Formula & Symmetry & Functional & Result \\
\hline
NaSr$_2$AsO$_4$ & Pmn2$_1$ & r²SCAN & total magnetic moment per atom 0.00 Bohr magnetons per atom \\
K2MgAu9 & P-6m2 & r²SCAN & compression modulus 84 GPa \\